{"formula": "Si₂N₂O", "sg": "Cmc2₁", "case": "sinoite structure, axes c < b < a, in shear on (001) along [010], other stresses relaxed", "xc": "HSE06 on r2SCAN geometries", "remark": "the same calculation in r2SCAN missed its lab check", "estimated ideal shear strength (ISS) at the peak strain from r2SCAN [GPa]": 24.0}
{"formula": "WO₂Cl₂* dissociation into WO₂Cl* and Cl* on the Si-terminated (112) surface of tetragonal WSi₂ with 12.9 preadsorbed O atoms per nm²", "case": "1.24 nm² cell", "xc": "harmonic transition-state theory on optB88-vdW//rev-vdW-DF2", "remark": "the same calculation in rev-vdW-DF2 missed its lab check on clean surfaces' barriers; the surface itself rearranges; an adsorbed state may be short-lived; it may split as it lands; may include a further rebuilding of the surface", "lg(k_fwd/s⁻¹) at 200 °C": 1.6, "lg(k_fwd/s⁻¹) at 300 °C": 3.4, "lg(k_fwd/s⁻¹) at 400 °C": 4.7}
{"formula": "adsorbed cyclo-C(CH₃)(SiH₃)CHCHCHCH on the Si-terminated (210) surface of HfSi (indexed with b < c < a)", "xc": "detailed balance with unit sticking on optB88-vdW//rev-vdW-DF2", "remark": "the same calculation in rev-vdW-DF2 missed its lab check on binding energies", "log10 k_des(200 °C) in s⁻¹": -1.6, "log10 k_des(300 °C) in s⁻¹": 1.9, "log10 k_des(400 °C) in s⁻¹": 4.3}
{"formula": "4H-SiC", "case": "Hg incorporated on the Si sublattice, 4H polytype, charge -1, spin 1/2, on the hexagonal site of Si, about C1 symmetry", "xc": "r2SCAN on HSE06 geometries", "total carbon spin population [electrons]": 0.85, "total mercury spin population [electrons]": 0.11, "total silicon spin population [electrons]": 0.05}
{"formula": "Ga-Zn-O in the amorphous phase (Ga:Zn at. ratio 2:1)", "case": "O atom (neighbours Ga at 1.91 Å (which has 3 O), Zn at 1.94 Å (4 O), Zn at 2.11 Å (4 O), Zn at 2.13 Å (4 O); 2.37 Å from the defect) at an O vacancy (charge 0; the missing O was bonded to 2 Ga and 1 Zn; nearest metals Ga at 1.4 Å, Ga at 1.5 Å, Zn at 2.1 Å, Zn at 3.1 Å and Ga at 3.1 Å)", "xc": "r2SCAN", "remark": "such values missed their lab check; a learned potential made the glass", "¹⁷O QCC (C_Q) [MHz]": 2.10, "EFG asymmetry parameter η": 0.83}
{"formula": "second transition state in the aqueous cleavage of the Si-C bond of SiF3-CH2Cl (a cluster model of a low-k film, as made or after a plasma) by HF", "case": "3 further explicit waters, etchant at 1 mol/L, associative path; at this point: Si-C breaks and H transfer", "xc": "B3LYP-D4/C-PCM", "Si–C distance to the leaving group [Å]": 2.360, "magnitude of the imaginary wavenumber [cm^-1]": 1251}
{"formula": "gaseous GeH3I", "case": "name: iodogermane", "xc": "binary-encounter-Bethe (BEB) theory on Hartree-Fock orbitals with an ωB97M-V threshold", "remark": "this method missed its lab check", "maximum total electron-impact ionization cross section [Å²]": 10.3}
{"formula": "hydroxylated monoclinic HfO₂ (1̄11) facet with 2.3 terminal OH and 2.3 μ-OH groups per nm²", "case": "C atom (in C5H7O2; bonded to 3 H and C; one of 2 alike) of reacted acetylacetone (enol) (split into C5H7O2 (on Hf) and H (on O)), coverage 0.76 per nm²", "xc": "HSE06 ΔSCF on r2SCAN+rVV10 geometries", "remark": "not checked against measurements; other products may be lower", "core-level shift of C 1s with respect to the C bonded to 3 H and C in gaseous acetylacetone, averaged over 2 such atoms [eV]": -0.67}
{"formula": "the gas-phase abstraction Ir(EtCp)(CO)2 + O → Ir(cyclo[C(CHCH3)CHCHCHCH])(CO)2 + OH", "xc": "ωB97M-V//ωB97X-D3(BJ)", "Eckart-barrier tunneling enhancement factor at the highest saddle point at 100 °C": 1, "Eckart-barrier tunneling enhancement factor at the highest saddle point at 200 °C": 1, "Eckart-barrier tunneling enhancement factor at the highest saddle point at 300 °C": 1, "Eckart-barrier tunneling enhancement factor at the highest saddle point at 400 °C": 1}
{"formula": "Si dangling bond (backed by three C) with N in place of the Si near the interface of SiO2 on the polar faces of 4H-SiC (model 3)", "case": "0.7 Å into the 4H-SiC from interface 1, the Si face, (0001), of 4H-SiC against SiO2", "xc": "HSE06", "remark": "one site in one model; one charge is only metastable; the defect moves or rebonds away from this site; this method missed its lab check", "+2/+1 CTL referenced to the 4H-SiC VBM [eV]": -0.24}
{"formula": "substitutional Zr at the Co site 3.0 Å below the Co/Si-terminated CoSi(100) surface", "xc": "rev-vdW-DF2", "remark": "this method missed its lab check on pure metals; the clean slab may be magnetic", "substitution energy of Zr for Co relative to solid Zr and ferromagnetic bulk Co [eV]": 1.65}
{"formula": "an O vacancy with 2 N in place of 2 O beside it near the interface of amorphous SiO2 on amorphous InGaZnO4 (model 2)", "case": "3.2 Å into the amorphous InGaZnO4 from interface 1", "xc": "HSE06", "remark": "one site in one model; involves a charge at which two N have bonded as N2 or its anion; the defect moves or rebonds away from this site", "total spin magnetization in charge state +6 [Bohr magnetons]": 0.00}
{"formula": "the aqueous cleavage of the In-O bond of InCl2(H2O)-OIn(OH)2(H2O) (a cluster model of In2O3) by H2O2 (keeping its O-O bond)", "case": "3 further explicit waters, etchant at 1 mol/L, a path on which the metal first binds the new group", "xc": "ωB97M-V/C-PCM//B3LYP-D4", "remark": "this method missed its lab check; includes the metal's uptake of water; the metal may hold too few waters; forms with a further bridge, which can be much lower, were left out", "free energy of the pre-reaction complex with respect to the isolated reactants at 25 °C [kJ mol⁻¹]": -69.4, "G(TS1) − G(separated reactants) for In–O formation at 25 °C [kJ mol⁻¹]": -58.2, "relative free energy ΔG of IM1 at 25 °C (bond still intact, new ligand other than water at the metal centre, separated reactants taken as zero) [kJ mol⁻¹]": -83.3, "Gibbs free energy of the second intermediate (bond intact, new non-water ligand on the metal) relative to the separated reactants at 25 °C [kJ mol⁻¹]": -80.2, "ΔG(separated reactants → In-O cleavage TS3) at 25 °C [kJ mol⁻¹]": -41.0, "ΔG of the product complex vs. separated reactants (25 °C) [kJ mol⁻¹]": -55.6}
{"formula": "TaN", "sg": "P-62m", "case": "He trapped at a vacancy of N, He next to 3 Ta and 1 N, including the vacancy's formation, He taken from He gas, removed N referred to the pure element", "xc": "r2SCAN+rVV10 on rescaled r2SCAN geometries", "remark": "not checked against measurements", "heat of solution without zero-point correction [eV]": 7.72, "impurity solution energy after r2SCAN zero-point correction [eV]": 7.84}
{"formula": "Sc,Mo-codoped polar orthorhombic Hf₀.₅Zr₀.₅O₂ (Pca2₁) with 12.5% Sc and 6.25% Mo on the cation sites", "case": "stress-free, one quasi-random Hf13Zr13Sc4Mo2O64 cell", "xc": "HSE06", "remark": "not checked against measurements", "a [Å]": 5.274, "b lattice parameter [Å]": 5.033, "c lattice parameter [Å]": 5.064}
{"formula": "the reaction 19/2 TiSi(s) + TiCpCl3(g) → 19/4 TiSi2(s) + 5 TiC(s) + 3/4 TiCl4(g) + 5/2 H2(g)", "xc": "RPBE//rev-vdW-DF2", "remark": "this method missed its lab check, putting depositions too far uphill", "reaction energy (electronic) [eV]": -0.49, "thermodynamic driving force as ΔG of reaction at 200 °C, each gas at 1 bar [eV]": -2.38, "thermodynamic driving force as ΔG of reaction at 300 °C, each gas at 1 bar [eV]": -2.64, "thermodynamic driving force as ΔG of reaction at 400 °C, each gas at 1 bar [eV]": -2.89}
{"formula": "GaAs", "sg": "F4̄3m", "case": "substitutional Bi on the As site at the Ga core of the vacancy Frank partial, Burgers vector 1/3⟨111⟩, line along ⟨110⟩, fault plane (111), lowest core structure found, one defect per 16.0 Å of line", "xc": "r2SCAN", "nearest-neighbour distance of Bi in the bulk, charge state 0 [Å]": 2.64, "q_Löwdin(Bi), bulk, defect charge 0 [e]": 0.20, "relaxation volume in the bulk, charge state 0 [Å³]": 15.7}
{"formula": "reaction CH₃CH₂I* → CH₂CH₂I* + H* on Mo(110) with 1.1 toluene per nm² preadsorbed", "case": "1.75 nm² cell", "xc": "harmonic transition-state theory on optB88-vdW//rev-vdW-DF2", "remark": "the same calculation in rev-vdW-DF2 missed its lab check on clean surfaces' barriers; the path may rise further; any barrier to entering the layer is left out; only an estimate, as no saddle converged; further bonds break past the saddle", "decadic logarithm of the reactive sticking coefficient at 300 °C in the absence of blocking by the layer": 0.0}
{"formula": "ferroelectric o-phase (Pca21) Hf₀.₅Zr₀.₅O₂ (001) layer between two grounded W (110) contacts", "case": "8 cation planes thick, ordered alloy, bcc W strained to fit the film, abrupt single-domain model, polarization counted from cubic fluorite, with Zr in place of all the outermost cations at its top interface, polarized toward the top interface, planes counted from the interface that the polarization points away from", "xc": "r2SCAN+rVV10", "remark": "not checked against measurements", "cation–anion polar displacement along the film normal in cation plane 2 [Å]": 0.29, "cation–anion polar displacement along the film normal in cation plane 3 [Å]": 0.31, "cation–anion polar displacement along the film normal in cation plane 4 [Å]": 0.31, "cation–anion polar displacement along the film normal in cation plane 5 [Å]": 0.31, "cation–anion polar displacement along the film normal in cation plane 6 [Å]": 0.32, "cation–anion polar displacement along the film normal in cation plane 7 [Å]": 0.32}
{"formula": "HfZrO₄", "sg": "Pc", "case": "Sc–Y defect pair (Sc_Hf–Y_Zr), polar orthorhombic phase, Hf and Zr in alternate (001) planes, charge -1, spin 1/2, about C1 symmetry, nucleus: Sc with 7 O at 2.11 to 2.33 Å, part of the defect, 2.12 Å from the atom with the most spin", "xc": "HSE06", "remark": "not checked against measurements; this charge is never the stable one", "⁴⁵Sc quadrupolar coupling constant CQ [MHz]": -12.6, "EFG asymmetry parameter η": 0.24}
{"formula": "the reaction CH3NCH* + O* → CH3NC* + OH* on Ni(111)", "xc": "rev-vdW-DF2", "remark": "not checked against measurements", "reaction energy with each species adsorbed separately [eV]": 0.02}
{"formula": "an O vacancy holding one H in amorphous In-Sn-Zn oxide (In:Sn:Zn = 1:1:1)", "case": "mean over sites, Fermi level at the conduction band minimum, against ½O2 and ½H2", "xc": "DD-PBE0", "remark": "a learned potential made the glass; not checked against measurements", "energy required to form the defect in charge state +1 [eV]": 3.25}
{"formula": "a-HfO₂/a-In₃GaZn₂O₈ stack", "case": "O atom (bonded to 4 Hf at 2.07 to 2.78 Å; 4.7 Å from the defect's centre; 4.0 Å into the amorphous HfO2 from the interface) at an O vacancy (charge +2; 0.4 Å into the amorphous HfO2 from the interface) in a stack", "xc": "HSE06", "remark": "one small model of the interface; includes a wider rearrangement of the stack; atoms move off their sites", "IAO atomic charge of oxygen in the electronic ground state [e]": -0.80}
{"formula": "Ta(110) (clean surface)", "case": "ordered monolayer of the sulfonic acid C10H5F17O3S (R-SO3H → RSO3* + ½ H2, R = 1H,1H,2H,2H-perfluorodecyl), 3.26 molecules per nm², 1 per cell", "xc": "optB88-vdW on rev-vdW-DF2 geometries", "remark": "not checked against measurements; noisy by about 0.05 eV", "work function of the surface without the monolayer [eV]": 4.98}